First-principles data

When silicon–carbon bond scission by the OH⁻ ion in water for SiC or SiCO modeled as the cluster Si(OH)3-CH2SiH3 (1 M etchant, 4 more waters treated explicitly, associative channel) is calculated with PBE0-D3(BJ)/SMD//B3LYP-D4 (remark: this method missed its lab check), the Gibbs energy of the reactant complex relative to the separated reactants (25 °C) is -14.4 kJ/mol, the Gibbs energy of the first transition state relative to the separated reactants (Si-O forms and H transfer, 25 °C) is 54.1 kJ/mol, the Gibbs energy of the intermediate relative to the separated reactants (adduct, 25 °C) is 34.0 kJ/mol, the Gibbs energy of the second transition state relative to the separated reactants (Si-C breaks and H transfer, 25 °C) is 93.7 kJ/mol and the Gibbs energy of the product complex relative to the separated reactants (25 °C) is -79.6 kJ/mol.
When the aqueous cleavage of the Si-N bond of Si(NH2)3-N(SiH3)2 (a cluster model of silicon nitride) by HF2⁻ with NH4⁺ (3 further explicit waters, etchant at 1 mol/L, its parts already together, associative path) is calculated with ωB97M-V/SMD//B3LYP-D4 (remark: this method missed its lab check), the Gibbs energy of the reactant complex relative to the separated reactants (25 °C) is 15.6 kJ/mol, the Gibbs energy of the first transition state relative to the separated reactants (Si-F forms, 25 °C) is 31.2 kJ/mol, the Gibbs energy of the first intermediate relative to the separated reactants (adduct, 25 °C) is -25.9 kJ/mol, the Gibbs energy of the second transition state relative to the separated reactants (2 H transfers, 25 °C) is 10.7 kJ/mol, the Gibbs energy of the second intermediate relative to the separated reactants (adduct, 25 °C) is -19.2 kJ/mol and the Gibbs energy of the third transition state relative to the separated reactants (Si-F forms, 25 °C) is -8.7 kJ/mol.
We ran ωB97M-V/C-PCM//B3LYP-D4 on the cleavage of the Zn–O bond of the Zn(OH)(H2O)2–OGa(OH)2(H2O) cluster by HCl in aqueous solution (model of In, Ga, Zn or Sn oxide, e.g. IGZO or ITO) (via initial addition of the incoming ligand to the metal, 1 M etchant as a preformed complex, 3 added explicit waters) (remark: this method missed its lab check; includes the metal's uptake of water; the metal may hold too few waters; forms with a further bridge, which can be much lower, were left out) and found that its Gibbs energy of the reactant complex relative to the separated reactants (25 °C) is -79.2 kJ/mol, its Gibbs energy of the first transition state relative to the separated reactants (Zn-Cl forms, 25 °C) is -58.2 kJ/mol, its Gibbs energy of the intermediate relative to the separated reactants (with the bond whole and a new group other than water on the metal, 25 °C) is -91.6 kJ/mol, its Gibbs energy of the second transition state relative to the separated reactants (Zn-O breaks, 25 °C) is -75.8 kJ/mol and its Gibbs energy of the product complex relative to the separated reactants (25 °C) is -86.6 kJ/mol.
When silicon–carbon bond cleavage by the F⁻ ion in water for SiC or SiCO modeled as the cluster SiF3-CH2SiH3 (1 M etchant, 3 more waters treated explicitly, associative channel) is calculated with ωB97M-V/C-PCM//B3LYP-D4 (remark: this method missed its lab check), the Gibbs energy of the reactant complex relative to the separated reactants (25 °C) is 39.1 kJ/mol, the Gibbs energy of the first intermediate relative to the separated reactants (adduct, 25 °C) is -16.3 kJ/mol, the Gibbs energy of the second transition state relative to the separated reactants (Si-O forms, 25 °C) is 4.5 kJ/mol, the Gibbs energy of the second intermediate relative to the separated reactants (adduct, 25 °C) is 3.2 kJ/mol, the Gibbs energy of the third transition state relative to the separated reactants (Si-C breaks and H transfer, 25 °C) is 103.7 kJ/mol and the Gibbs energy of the product complex relative to the separated reactants (25 °C) is -106.3 kJ/mol.
We ran PBE0-D3(BJ)/SMD//B3LYP-D4 on the aqueous cleavage of the In-O bond of In(OH)2(H2O)-OGa(OH)2(H2O) (a cluster model of an oxide of In, Ga, Zn or Sn, such as IGZO or ITO) by HCl (via initial addition of the incoming ligand to the metal, 1 M etchant as a preformed complex, 3 added explicit waters) (remark: this method missed its lab check; includes the metal's uptake of water; the metal may hold too few waters; forms with a further bridge, which can be much lower, were left out) and found that its Gibbs energy of the reactant complex relative to the separated reactants (25 °C) is -83.5 kJ/mol, its Gibbs energy of the first transition state relative to the separated reactants (In-Cl forms, 25 °C) is -49.0 kJ/mol, its Gibbs energy of the intermediate relative to the separated reactants (with the bond whole and a new group other than water on the metal, 25 °C) is -101.6 kJ/mol, its Gibbs energy of the second transition state relative to the separated reactants (In-O breaks, 25 °C) is -71.3 kJ/mol and its Gibbs energy of the product complex relative to the separated reactants (25 °C) is -80.6 kJ/mol.
We ran LC-ωPBE-D3(BJ)/SMD//B3LYP-D4 on Si nitride Si-N scission by HF (Si(OH)F2-NHSiH3 cluster, aqueous phase) (1 M etchant, 3 more waters treated explicitly, associative channel) (remark: this method missed its lab check) and found that its Gibbs energy of the reactant complex relative to the separated reactants (25 °C) is 21.9 kJ/mol, its Gibbs energy of the first transition state relative to the separated reactants (Si-F forms and 2 H transfers, 25 °C) is 36.7 kJ/mol, its Gibbs energy of the first intermediate relative to the separated reactants (adduct, 25 °C) is 8.5 kJ/mol, its Gibbs energy of the second transition state relative to the separated reactants (H transfer, 25 °C) is 14.4 kJ/mol, its Gibbs energy of the second intermediate relative to the separated reactants (adduct, 25 °C) is -16.1 kJ/mol and its Gibbs energy of the product complex relative to the separated reactants (25 °C) is -41.9 kJ/mol.
When the hydrolytic cleavage of the Si–N bond of Si(OH)2-NH in the cyclic silicon nitride cluster Si(OH)2NH(SiH2NH) by aqueous acid (H3O⁺) (1 M etchant, 3 more waters treated explicitly, associative channel) is calculated with PBE0-D3(BJ)/SMD//B3LYP-D4 (remark: this method missed its lab check), the Gibbs energy of the reactant complex relative to the separated reactants (25 °C) is -4.7 kJ/mol, the Gibbs energy of the first transition state relative to the separated reactants (Si-O forms, 25 °C) is 9.0 kJ/mol, the Gibbs energy of the first intermediate relative to the separated reactants (adduct, 25 °C) is -29.5 kJ/mol, the Gibbs energy of the second intermediate relative to the separated reactants (adduct, 25 °C) is -26.2 kJ/mol and the Gibbs energy of the product complex relative to the separated reactants (25 °C) is -109.5 kJ/mol.
When the aqueous oxidation of the Ge-H bond of GeH2(SiH3)-H (a cluster model of SiGe) by HO2⁻ (3 further explicit waters, etchant at 1 mol/L, one-step oxidation) is calculated with PBE0-D3(BJ)/SMD//B3LYP-D4 (remark: this method missed its lab check), the Gibbs energy of the reactant complex relative to the separated reactants (25 °C) is 33.5 kJ/mol, the Gibbs energy of the transition state relative to the separated reactants (Ge-O forms, H-O forms, Ge-H breaks and O-O breaks, 25 °C) is 112.4 kJ/mol and the Gibbs energy of the product complex relative to the separated reactants (25 °C) is -334.1 kJ/mol.
When the breaking of the Ge-Si bond in a cluster model of SiGe, GeH(SiH3)2-SiH3, on reaction with HF in the aqueous phase (1 M etchant, +3 explicit H2O, direct reaction, no adduct formed) is calculated with PBE0-D3(BJ)/SMD//B3LYP-D4 (remark: this method missed its lab check), the Gibbs energy of the reactant complex relative to the separated reactants (25 °C) is 32.4 kJ/mol, the Gibbs energy of the transition state relative to the separated reactants (Ge-F forms, Ge-Si breaks and 4 H transfers, 25 °C) is 185.9 kJ/mol and the Gibbs energy of the product complex relative to the separated reactants (25 °C) is 49.9 kJ/mol.
When the aqueous cleavage of the Si-Si bond of SiH2(OH)-SiH2BH3⁻ (a cluster model of boron-doped silicon) by HF2⁻ (1 M etchant, 3 more waters treated explicitly, associative channel) is calculated with r2SCAN-D4/SMD//B3LYP-D4 (remark: this method missed its lab check; continuum solvation is poor at so high a charge), the Gibbs energy of the reactant complex relative to the separated reactants (25 °C) is 17.2 kJ/mol, the Gibbs energy of the intermediate relative to the separated reactants (adduct, 25 °C) is 52.4 kJ/mol, the Gibbs energy of the second transition state relative to the separated reactants (Si-Si breaks and 2 H transfers, 25 °C) is 115.1 kJ/mol and the Gibbs energy of the product complex relative to the separated reactants (25 °C) is -95.5 kJ/mol.
When aqueous Si-N bond scission in Si(NH2)2(OH)-NHSiH3 (a cluster representing silicon nitride) by H3PO4 in the presence of H3O⁺ (associative mechanism, 3 additional explicit waters, preformed etchant complex at 1 mol/L) is calculated with ωB97M-V/SMD//B3LYP-D4 (remark: this method missed its lab check), the Gibbs energy of the reactant complex relative to the separated reactants (25 °C) is -29.0 kJ/mol, the Gibbs energy of the first transition state relative to the separated reactants (Si-O forms, 25 °C) is -28.0 kJ/mol, the Gibbs energy of the first intermediate relative to the separated reactants (adduct, 25 °C) is -95.6 kJ/mol, the Gibbs energy of the second transition state relative to the separated reactants (H transfer, 25 °C) is -44.1 kJ/mol, the Gibbs energy of the second intermediate relative to the separated reactants (adduct, 25 °C) is -67.6 kJ/mol and the Gibbs energy of the third transition state relative to the separated reactants (H transfer, 25 °C) is -52.1 kJ/mol.
We ran r2SCAN-D4/SMD//B3LYP-D4 on the aqueous cleavage of the Si-F bond of Si(OSiH3)3-F (a cluster model of fluorinated SiO2) by acid hydrolysis with H3O⁺ (1 M etchant, 3 more waters treated explicitly, associative channel) (remark: this method missed its lab check; probably too high, as the hydronium must stay beside the bond) and found that its Gibbs energy of the reactant complex relative to the separated reactants (25 °C) is 44.2 kJ/mol, its Gibbs energy of the first transition state relative to the separated reactants (Si-O forms, 25 °C) is 77.3 kJ/mol, its Gibbs energy of the intermediate relative to the separated reactants (adduct, 25 °C) is 72.2 kJ/mol, its Gibbs energy of the second transition state relative to the separated reactants (Si-F breaks and 2 H transfers, 25 °C) is 103.1 kJ/mol and its Gibbs energy of the product complex relative to the separated reactants (25 °C) is 61.5 kJ/mol.
We ran r2SCAN-D4/SMD//B3LYP-D4 on the aqueous cleavage of the Si-O bond of SiH-O at a corner of the cage Si4O6, whose other corners bear H (a cluster model of hydrogen silsesquioxane) by acid hydrolysis with H3O⁺ (1 M etchant, 3 more waters treated explicitly, associative channel) (remark: this method missed its lab check; probably too high, as the hydronium must stay beside the bond) and found that its Gibbs energy of the reactant complex relative to the separated reactants (25 °C) is 35.1 kJ/mol, its Gibbs energy of the first transition state relative to the separated reactants (Si-O forms, 25 °C) is 62.0 kJ/mol, its Gibbs energy of the intermediate relative to the separated reactants (adduct, 25 °C) is 53.4 kJ/mol, its Gibbs energy of the second transition state relative to the separated reactants (Si-O breaks and 2 H transfers, 25 °C) is 54.0 kJ/mol and its Gibbs energy of the product complex relative to the separated reactants (25 °C) is -32.1 kJ/mol.
When the aqueous-phase reaction of the HF2⁻ anion with the cyclic silicon nitride cluster Si(OH)2NH(SiH2NH)3 that breaks the Si–N bond of Si(OH)2-NH (1 M etchant, 3 more waters treated explicitly, associative channel) is calculated with ωB97M-V/C-PCM//B3LYP-D4 (remark: this method missed its lab check), the Gibbs energy of the reactant complex relative to the separated reactants (25 °C) is 16.6 kJ/mol, the Gibbs energy of the first transition state relative to the separated reactants (Si-F forms, 25 °C) is 42.5 kJ/mol, the Gibbs energy of the first intermediate relative to the separated reactants (adduct, 25 °C) is 31.9 kJ/mol, the Gibbs energy of the second transition state relative to the separated reactants (2 H transfers, 25 °C) is 47.5 kJ/mol, the Gibbs energy of the second intermediate relative to the separated reactants (adduct, 25 °C) is 23.7 kJ/mol and the Gibbs energy of the third intermediate relative to the separated reactants (adduct, 25 °C) is 26.6 kJ/mol.
When the aqueous cleavage of the In-O bond of [In(OH)3-OSi(OH)3]⁻ (a cluster model of a silicate of In) by OH⁻ (3 further explicit waters, etchant at 1 mol/L, hydrolysis) is calculated with r2SCAN-D4/SMD//B3LYP-D4 (remark: this method missed its lab check; continuum solvation is poor at so high a charge; includes the metal's uptake of water; the metal may hold too few waters; forms with a further bridge, which can be much lower, were left out), the Gibbs energy of the reactant complex relative to the separated reactants (25 °C) is -23.6 kJ/mol, the Gibbs energy of the transition state relative to the separated reactants (In-O breaks, 25 °C) is 13.9 kJ/mol and the Gibbs energy of the product complex relative to the separated reactants (25 °C) is 1.1 kJ/mol.
When the aqueous cleavage of the Ge-Ge bond of GeH3-GeH3 (a cluster model of germanium) by OH⁻ (1 M etchant, +3 explicit H2O, direct reaction, no adduct formed) is calculated with ωB97M-V/C-PCM//B3LYP-D4 (remark: this method missed its lab check), the Gibbs energy of the reactant complex relative to the separated reactants (25 °C) is 42.7 kJ/mol, the Gibbs energy of the first transition state relative to the separated reactants (Ge-O forms, Ge-Ge breaks and H transfer, 25 °C) is 82.7 kJ/mol, the Gibbs energy of the intermediate relative to the separated reactants (with the bond broken and a new group on the center, 25 °C) is 71.5 kJ/mol, the Gibbs energy of the second transition state relative to the separated reactants (H transfer, 25 °C) is 92.6 kJ/mol and the Gibbs energy of the product complex relative to the separated reactants (25 °C) is 36.7 kJ/mol.
We ran ωB97M-V/SMD//B3LYP-D4 on the aqueous cleavage of the B-O bond of B(OH)2-OSi(OH)3 (a cluster model of borosilicate glass) by H2O2 (keeping its O-O bond) (3 further explicit waters, etchant at 1 mol/L, associative path) (remark: this method missed its lab check) and found that its Gibbs energy of the reactant complex relative to the separated reactants (25 °C) is 19.2 kJ/mol, its Gibbs energy of the first intermediate relative to the separated reactants (adduct, 25 °C) is 49.2 kJ/mol, its Gibbs energy of the second transition state relative to the separated reactants (H transfer, 25 °C) is 57.8 kJ/mol, its Gibbs energy of the second intermediate relative to the separated reactants (adduct, 25 °C) is 56.4 kJ/mol, its Gibbs energy of the third transition state relative to the separated reactants (B-O breaks, 25 °C) is 57.0 kJ/mol and its Gibbs energy of the product complex relative to the separated reactants (25 °C) is 26.1 kJ/mol.
We ran ωB97M-V/C-PCM//B3LYP-D4 on the aqueous cleavage of the Si-N bond of Si(NH2)3-NHBH2 (a cluster model of SiBN) by H3PO4 (3 further explicit waters, etchant at 1 mol/L, associative path) (remark: this method missed its lab check) and found that its Gibbs energy of the reactant complex relative to the separated reactants (25 °C) is 0.7 kJ/mol, its Gibbs energy of the first transition state relative to the separated reactants (Si-O forms and H transfer, 25 °C) is 33.1 kJ/mol, its Gibbs energy of the first intermediate relative to the separated reactants (adduct, 25 °C) is -61.4 kJ/mol, its Gibbs energy of the second transition state relative to the separated reactants (H transfer, 25 °C) is 49.4 kJ/mol, its Gibbs energy of the second intermediate relative to the separated reactants (adduct, 25 °C) is 51.1 kJ/mol and its Gibbs energy of the third transition state relative to the separated reactants (Si-N breaks, 25 °C) is 51.6 kJ/mol.
When Si-Si oxidation by H2O2(aq) at SiH2-Si (edge of H-passivated Si10 cage, Si(100) cluster model) (3 extra explicit H2O, [etchant] = 1 M, multistep oxidation pathway) is calculated with ωB97M-V/C-PCM//B3LYP-D4 (remark: this method missed its lab check), the Gibbs energy of the reactant complex relative to the separated reactants (25 °C) is 37.3 kJ/mol, the Gibbs energy of the intermediate relative to the separated reactants (with the bond whole, 25 °C) is 118.8 kJ/mol, the Gibbs energy of the second transition state relative to the separated reactants (Si-O forms, Si-Si breaks and O-O breaks, 25 °C) is 142.0 kJ/mol and the Gibbs energy of the product complex relative to the separated reactants (25 °C) is -437.8 kJ/mol.
When Si-Si scission by HF(aq) (Si model cluster: SiH2(OH)-SiF3) (1 M etchant, 3 more waters treated explicitly, associative channel) is calculated with LC-ωPBE-D3(BJ)/SMD//B3LYP-D4 (remark: this method missed its lab check), the Gibbs energy of the reactant complex relative to the separated reactants (25 °C) is 21.1 kJ/mol, the Gibbs energy of the first transition state relative to the separated reactants (Si-F forms and 2 H transfers, 25 °C) is 31.9 kJ/mol, the Gibbs energy of the first intermediate relative to the separated reactants (adduct, 25 °C) is 24.4 kJ/mol, the Gibbs energy of the second transition state relative to the separated reactants (Si-Si breaks, 25 °C) is 51.9 kJ/mol, the Gibbs energy of the second intermediate relative to the separated reactants (with the bond broken and a new group on the center, 25 °C) is 47.2 kJ/mol and the Gibbs energy of the third transition state relative to the separated reactants (Si-O forms and H transfer, 25 °C) is 32.5 kJ/mol.
When the Si-O bond-breaking step for hydridosilsesquioxane (cluster model SiH(OSiH3)2-OSiH3) reacting with the HF/H3O⁺ pair in water (associative mechanism, 3 additional explicit waters, preformed etchant complex at 1 mol/L) is calculated with r2SCAN-D4/SMD//B3LYP-D4 (remark: this method missed its lab check), the Gibbs energy of the reactant complex relative to the separated reactants (25 °C) is 37.4 kJ/mol, the Gibbs energy of the first transition state relative to the separated reactants (Si-F forms and 3 H transfers, 25 °C) is 74.7 kJ/mol, the Gibbs energy of the first intermediate relative to the separated reactants (adduct, 25 °C) is 55.1 kJ/mol, the Gibbs energy of the second intermediate relative to the separated reactants (adduct, 25 °C) is 56.3 kJ/mol and the Gibbs energy of the product complex relative to the separated reactants (25 °C) is 27.7 kJ/mol.
When the attack of OH⁻ in water that breaks the Si-Si dimer bond (Si(OH)-Si) of a nine-atom Si(100) cage capped with H (a silicon cluster model) (1 M etchant, +3 explicit H2O, direct reaction, no adduct formed) is calculated with PBE0-D3(BJ)/SMD//B3LYP-D4 (remark: this method missed its lab check), the Gibbs energy of the reactant complex relative to the separated reactants (25 °C) is -21.2 kJ/mol, the Gibbs energy of the first transition state relative to the separated reactants (Si-O forms and Si-Si breaks, 25 °C) is 50.7 kJ/mol, the Gibbs energy of the intermediate relative to the separated reactants (with the bond broken and a new group on the center, 25 °C) is -27.7 kJ/mol, the Gibbs energy of the second transition state relative to the separated reactants (H transfer, 25 °C) is -15.1 kJ/mol and the Gibbs energy of the product complex relative to the separated reactants (25 °C) is -75.9 kJ/mol.
When the aqueous cleavage of the Si-O bond of Si(OH)2-O in the ring Si(OH)2O(Si(OH)2O)2 (a cluster model of strained SiO2) by HF (1 M etchant, 3 more waters treated explicitly, associative channel) is calculated with PBE0-D3(BJ)/SMD//B3LYP-D4 (remark: this method missed its lab check), the Gibbs energy of the reactant complex relative to the separated reactants (25 °C) is 3.1 kJ/mol, the Gibbs energy of the first transition state relative to the separated reactants (Si-F forms and H transfer, 25 °C) is 46.5 kJ/mol, the Gibbs energy of the intermediate relative to the separated reactants (adduct, 25 °C) is 35.5 kJ/mol, the Gibbs energy of the second transition state relative to the separated reactants (Si-O breaks and H transfer, 25 °C) is 40.8 kJ/mol and the Gibbs energy of the product complex relative to the separated reactants (25 °C) is -5.5 kJ/mol.
When the aqueous cleavage of the Si-Si bond of Si(OH)3-SiH2BH3⁻ (a cluster model of boron-doped silicon) by F⁻ (1 M etchant, 3 more waters treated explicitly, associative channel) is calculated with r2SCAN-D4/SMD//B3LYP-D4 (remark: this method missed its lab check; continuum solvation is poor at so high a charge), the Gibbs energy of the reactant complex relative to the separated reactants (25 °C) is 15.0 kJ/mol, the Gibbs energy of the first transition state relative to the separated reactants (Si-F forms, 25 °C) is 59.2 kJ/mol, the Gibbs energy of the intermediate relative to the separated reactants (adduct, 25 °C) is 50.0 kJ/mol, the Gibbs energy of the second transition state relative to the separated reactants (Si-Si breaks and H transfer, 25 °C) is 105.6 kJ/mol and the Gibbs energy of the product complex relative to the separated reactants (25 °C) is -85.0 kJ/mol.